DFT results

r2SCAN+rVV10 run on Cs18CrAs14O4I10 in P1, triclinic finished: total magnetic moment per atom = 0.00 μB/atom
DFT-r2SCAN run on Ti2RuO in Cmcm, orthorhombic finished: total magnetic moment per atom = 0.00 μB/atom
DFT-r2SCAN run on NaGaTe2 in I4/mcm finished: total magnetic moment per atom = 0.00 μB/atom
DFT-r2SCAN run on BaVO3 in R-3m finished: total magnetic moment per atom = 0.20 μB/atom
DFT-r2SCAN run on Mn2Co4GeAs in P4/mmm, tetragonal finished: total magnetic moment per atom = 1.38 μB/atom
r2SCAN+rVV10 run on MoCr2Mn2 in I4/mmm, tetragonal finished: total magnetic moment per atom = 0.00 μB/atom
DFT-r2SCAN run on Cd3RhO6 in R-3 finished: total magnetic moment per atom = 0.30 μB/atom
r2SCAN+rVV10 run on Sr2NiSi in R3m, rhombohedral (remark: the magnetic order is undecided) finished: total magnetic moment per atom = 0.06 μB/atom